DFT results

When TaNb7N8 (P-6m2) is calculated with OFR2 (remark: doubtful: it includes the strain energy of another functional's geometry), the E_mix (ref. NbN and TaN, both P63/mmc) is -1.674 meV per atom.